{"formula": "Si(100)-(2×1), with one NH2 and one H on each dimer, and every NH2 on the same side of the row", "case": "Mg atom (bonded to 7 C, and to 2 N of the surface) of intact adsorbed MgCp2, coverage 0.85 per nm²", "xc": "r2SCAN+rVV10", "remark": "partly dissociated, with a bond stretched by over 18%", "minimum bond distance r_min(Mg–C) [Å]": 2.38, "longest Mg-C bond distance [Å]": 2.48, "shortest adsorbate–surface Mg–N distance [Å]": 2.25, "longest adsorbate–surface Mg–N bond [Å]": 2.26, "height above the topmost non-hydrogen atom of the adsorbate-free surface [Å]": 1.5}